When Cd₃Zn₃Se₅Te (P3m1, No. 156) (+0.8% biaxial strain in the (0001) plane) is calculated with r²SCAN, the volume is 27.0 Å³/atom.
When YSc₃Sb₃Te (Imma, No. 74) is calculated with PET-OMat-S (machine-learned potential), the transverse speed of sound in a polycrystal is 2.411 km/s and the elastic Debye temperature is 267.2 K.
When Sr3Bi2O8 (R-3m) is calculated with MACE-MPA-0 (machine-learned potential), the volume is 17.9 Å³/atom.
When Ga3N2As (R32) is calculated with r²SCAN+rVV10, the hole mass (harmonic mean over directions) is 1.800 m_e.
When Lu₃NiGa₂Zn₃ intermetallic (P6̄2m, No. 189) is calculated with PBEsol+DMFT, the largest lasting moment of a d shell in the paramagnet is 0.038 μB, the largest instantaneous moment of a d shell is 0.945 μB and the mass enhancement of the quasiparticles is 1.038.
We ran WC on the hafnium titanium molybdenum silicide HfTiMo₂Si₈ (P2, No. 3) and found that its density of states within about 0.4 eV of the Fermi level is 0.351 states/eV per atom.
When Nb₄Te₅S₃ (Cm, No. 8) is calculated with rVV10, the density of states within about 0.4 eV of the Fermi level is 0.751 states/eV per atom.
When Ag₂HgSiSe₂Te₂ (Pm, No. 6) (-3.6% uniaxial strain along [001], other dimensions held) is calculated with r²SCAN, the calculated band gap is 0.19 eV.